Computed values

## Ti3MoSe8 [P-3m1]
r2SCAN+rVV10 results
D(E) averaged from about 0.4 eV below to about 0.4 eV above EF: 0.399 states/eV per atom